DFT results

Formula; Symmetry; System; Functional; Remark; Result
Fe4PdNi7; P-1; neutral Fe vacancy (next to 3 Fe and 9 Ni), 24-atom cell, from the pure elements; MACE-MPA-0 (machine-learned potential); -; defect formation energy 1.67 eV
YbCu4Cd; F-43m, no. 216; Cd_Yb[0], 24-atom host supercell; MS2; doubtful; density of states within about 0.4 eV of the Fermi level 0.414 states/eV per atom